First-principles data

PET-OMat-S (machine-learned potential) run on ThAu2Al2 (P4/nmm) (remark: without LO-TO splitting) finished: ω_max(Γ) = 332 cm-1
LDA run on Ga4PAs2Sb (Pmm2) (remark: without LO-TO splitting) finished: ω_max(Γ) = 360 cm-1
MACE-MPA-0 (machine-learned potential) run on Cu2TeSe (P3m1) (remark: without LO-TO splitting) finished: ω_max(Γ) = 214 cm-1
PET-OMat-S (machine-learned potential) run on Ta3Si5 (Pmmm) (remark: without LO-TO splitting) finished: ω_max(Γ) = 403 cm-1
PBEsol run on KPb2PCl2 (P-6m2), at 6 GPa (remark: without LO-TO splitting) finished: ω_max(Γ) = 272 cm-1
MACE-MPA-0+D3(BJ) (machine-learned potential) run on In4Sb3P (P-43m) (remark: without LO-TO splitting) finished: ω_max(Γ) = 288 cm-1
PBEsol run on Hg3STe2 (P3m1), +0.75% uniaxial strain along [0001] (remark: without LO-TO splitting) finished: ω_max(Γ) = 231 cm-1
PBEsol run on Y2ScAlO6 (P-6m2) (remark: without LO-TO splitting) finished: ω_max(Γ) = 825 cm-1
PBE run on Sr2BiNbO6 (P4/mmm) (remark: without LO-TO splitting) finished: ω_max(Γ) = 748 cm-1
GFN1-xTB (tight binding) run on Cu2ClI (P3m1) (remark: without LO-TO splitting) finished: ω_max(Γ) = 232 cm-1
PBEsol run on ScAlN2 (P4/mmm), +0.8% biaxial strain in the (110) plane (remark: without LO-TO splitting) finished: ω_max(Γ) = 613 cm-1
MACE-MPA-0 (machine-learned potential) run on Pb2HfZrO6 (P4/mmm) (remark: without LO-TO splitting) finished: ω_max(Γ) = 768 cm-1
PET-MAD-S 1.6 (machine-learned potential) run on rutile tin(IV) oxide (P4_2/mnm), +1.2% shear strain between [100] and [001] (remark: without LO-TO splitting) finished: ω_max(Γ) = 760 cm-1; vs experiment: unstrained SnO2 (rutile, P42/mnm): highest zone-centre phonon = 776 cm⁻¹ (single crystal, B2g, Raman)
PBE run on In2PN (P3m1) (remark: without LO-TO splitting) finished: ω_max(Γ) = 468 cm-1
optB88-vdW run on pyrite-type palladium diantimonide (remark: without LO-TO splitting) finished: ω_max(Γ) = 175 cm-1
PET-OMAD-S (machine-learned potential) run on Zn3AlPAs2 (P-6m2) (remark: without LO-TO splitting) finished: ω_max(Γ) = 391 cm-1